r2SCAN meta-GGA predicts that the (11-20) intermetallic Mn2Fe4Co surface in R3m, No. 160 (3.6-Å-thick slab) has a maximum local spin moment of 4.111 μB. EV93 predicts that NiVO4 in C2/c has a maximum local spin moment of 0.785 μB. HSE06 hybrid DFT predicts that a neutral Ga vacancy (site 3 of 3) in Ga3Al2N4P in Cm (30-atom cell) (remark: doubtful: the result may have an error that comes from the set-up or the analysis) has a maximum local spin moment of 0.135 μB. HISS gives monoclinic barium iridate in C2/m, No. 12 a maximum local spin moment of 0.709 μB.